Computed values

Crystal	System	Theory	Remark	Quadrupole coupling C_Q of ¹⁷O [MHz]
a-InGaZnO4 (cooling rate 3 K/ps)	O atom (bonded to 2 In and 2 Ga at 1.88 to 2.42 Å), defect-free, melt-quenched sample 4	LAK on r²SCAN geometries	such values missed their lab check; a learned potential made the glass; the sign means little, as η is near 1	-3.66